First-principles data

When Al2LuO6Sc (space group No. 121) is calculated with DFT (PBEsol), the mean atomic volume is 9.6 Å³ per atom.

We ran DFT (PBE) on As2BaFeZn (space group No. 62) and found that its mean atomic volume is 22.5 Å³ per atom.